- MgAg2SiS4 in I-42m: PBEsol electron effective mass 0.22 m_e
- PdSi2 in Fm-3m, lattice parameters set to NiSi2 values: r²SCAN DOS within ~0.2 eV of E_F 0.244 states/eV per atom, mean carrier speed at the Fermi energy 6.196 10⁵ m/s
- VMo in Cmmm: PET-OMAD-S (machine-learned potential) heat of formation -0.1 eV per atom
- ZrS2 in R-3m, external pressure of 1 GPa: vdW-DF-C09 cell volume per atom 22 Å3/atom